Calculated properties

- scandium(III) telluride in P3m1: r2SCAN+rVV10 magnetic moment 0.0 μB/atom